Task: estimate the r²SCAN result for O on N's site with added H near the interface of Si3N4 on the polar faces of Al0.25Ga0.75N (4.1 Å into the Al0.25Ga0.75N from interface 1, the metal face, (0001), of Al0.25Ga0.75N against Si3N4) (remark: one site in one model; shallow levels aren't counted; the passivant doesn't stay bonded at the defect; its depth differs with its charge).
Answer: equilibrium charge state with E$_F$ = E$_{VBM}$ of Al$_{0.25}$Ga$_{0.75}$N 2 e and lowest-energy charge state with the Fermi level at the Al$_{0.25}$Ga$_{0.75}$N CBM 0.00 e

Task: estimate the HISS result for interstitial O near SiO$_2$ on polar Al$_{0.25}$Ga$_{0.75}$N faces (5.1 Å into the Al0.25Ga0.75N from interface 2, the N face, (000-1), of Al0.25Ga0.75N against SiO2, bonded to 2 Al + 2 Ga at charge +2, bonded to 3 Al at charge -2) (remark: one site in one model; shallow levels aren't counted; includes a wider rearrangement of the stack; the defect moves or rebonds away from this site).
Answer: equilibrium charge state with E$_F$ = E$_{VBM}$ of Al$_{0.25}$Ga$_{0.75}$N 2 e and lowest-energy charge state with the Fermi level at the Al$_{0.25}$Ga$_{0.75}$N CBM -2 e

Q: What does r²SCAN give for vacant Al site near the boundary between Al$_2$O$_3$ and Al$_{0.25}$Ga$_{0.75}$N(0001) (0.8 Å into the Al0.25Ga0.75N from interface 1, the Ga face, (0001), of Al0.25Ga0.75N against Al2O3, at a site bonded to 3 N + 1 O) (remark: one site in one model; shallow levels aren't counted; the defect moves or rebonds away from this site; includes a wider rearrangement of the stack)?
A: The equilibrium charge state with E$_F$ = E$_{VBM}$ of Al$_{0.25}$Ga$_{0.75}$N is 3 e and the lowest-energy charge state with the Fermi level at the Al$_{0.25}$Ga$_{0.75}$N CBM is -3 e.